First-principles data

When CHCHCHC adsorbed on Rh(111) is calculated with r2SCAN+rVV10//rev-vdW-DF2 (remark: the same calculation in rev-vdW-DF2 missed its lab check; the slab's lower magnetic state isn't used), the ΔE_form (ref. CH4(g) and H2(g)) is 4.01 eV.
We ran HSE06 on r2SCAN geometries on an In atom (bonded to 6 O; 3.54 Å from the defect) at interstitial H (charge -1; as H on metal; nearest metals In at 1.8 Å, In at 2.2 Å, In at 2.5 Å, In at 3.0 Å and In at 3.1 Å) in amorphous In-Ga oxide (In:Ga = 3:1) (remark: such values missed their lab check, which had only other elements; a learned potential made the glass; usually not the lowest form at this charge; the sign means little, as η is near 1) and found that its C_Q(¹¹⁵In) is -236 MHz.
We ran r2SCAN+rVV10 on a metal-ferroelectric-metal stack of (001)-oriented P4mm PbZr0.5Ti0.5O3 and Cu(001) electrodes at zero bias (17 cation planes thick, ending in PbO, ordered alloy, fcc Cu strained to fit the film, single domain) (remark: not checked against measurements) and found that its mean out-of-plane polar cation–anion off-centring in the bulk material is 0.42 Å.
We ran RPBE on atomic N adsorbed on bare NiSi(010), in the setting Pnma, whose b is the shortest axis (coverage 0.89 per nm²) (remark: not checked against measurements; the thin slab distorts; the surface is metastable, as it has a lower form) and found that its adsorption energy, negative when adsorption is favourable is -5.46 eV and its adsorption energy with respect to 1/2 N2(g) is -0.40 eV.